Calculated properties

LDA gives GePtS3Se [Pm] a calculated E_g^dir of 0.998 eV. r2SCAN gives Ga2Ir4Sr4SiGe [I4mm] a crystal density of 8.094 g cm⁻³, an average nearest-neighbor distance ⟨d_NN⟩ of 2.690 Å, a lattice parameter along the a axis of 6.042 Å, a cell parameter along the c axis of 15.28 Å and an average Sr-site bond length (first coordination sphere) of 3.277 Å. HSE06 gives SnCaC2O6 [R-3] ((0001) biaxial strain, ε = -1.5%) a lattice parameter along the a axis of 5.033 Å, a cell parameter along the c axis of 18.11 Å, a crystal density of 3.495 g cm⁻³, an average nearest-neighbor distance ⟨d_NN⟩ of 1.514 Å, a smallest first-neighbour distance of oxygen of 1.285 Å and a longest O–neighbour distance in the first coordination sphere of 1.285 Å. MACE-MPA-0 (machine-learned potential) predicts that ScKS2 [P6_3/mmc] has a formation energy per atom of -1.76 eV/atom. r2SCAN gives CoBa2B2O6 [R-3m] ((0001) biaxial strain, ε = +2.4%) a cell volume per atom of 12.8 Å³ per atom. PBEsol+DMFT predicts that Al3WMo2O12 [C2/m] has a largest screened d-shell local moment in the paramagnetic phase of 0.307 μ_B, a maximum instantaneous local moment of a d shell of 1.580 μ_B and a mass enhancement m*/m of 1.480. r2SCAN predicts that VSiC2 [P3m1] (-1% uniaxial strain along [11-20]) has an average lateral strain of 0.241 %. PBEsol predicts that CoNi8 [I4/mmm] has a cell volume per atom of 10.4 Å³ per atom. r2SCAN gives Ni7Fe6Pt [P4/mmm] a lattice parameter along the a axis of 2.549 Å, a cell parameter along the c axis of 24.79 Å, a crystal density of 9.701 g cm⁻³, an average nearest-neighbor distance ⟨d_NN⟩ of 2.509 Å, a smallest first-neighbour distance of iron of 2.504 Å and a longest Fe–neighbour distance in the first coordination sphere of 2.549 Å. SevenNet-l3i5 (machine-learned potential) gives Na2Ga2GeSn [P-6m2] (remark: without LO-TO splitting) a maximum zone-center phonon frequency (no LO-TO splitting) of 187 cm^-1. PBEsol predicts that Zr2TiHfO2 [P1] (4.5 GPa) has a mean density of states in a window of roughly ±0.4 eV centred on E_F of 0.398 states/eV per atom. RPA@r2SCAN predicts that V2MgB6 [P6/mmm] has a formation energy per atom of -0.52 eV/atom.